When Al incorporated on the Ta sublattice in wolframite-type ScTaO4 (P2/c) (site fraction 1/4) is calculated with DFT-PBEsol, the substitution energy E_sub is 5.57 eV.